## Fe₁₀CoPd [C2/m], uniaxially strained by +2% along [010]
DFT-PBEsol results
DOS near EF (about ±0.4 eV): 0.854 states/eV per atom
near-EF spin polarization: -9.65 %
largest atomic spin magnetic moment: 2.723 μB
strain energy: 1.952 meV atom⁻¹
σ (uniaxial, tension positive): 2.634 GPa

## Pt6CuSb [I4/mmm]
DFT (r2SCAN) results
DOS near EF (about ±0.4 eV): 0.692 states/eV per atom

## Cs₂RbZn₁₂As₉ [Cmmm]
DFT-PBEsol results
DOS near EF (about ±0.4 eV): 0.082 states/eV per atom

## Ir4Pt6Ni2CuAu3 [P1], at 3 GPa
hybrid DFT (HSE06) results
DOS near EF (about ±0.4 eV): 0.651 states/eV per atom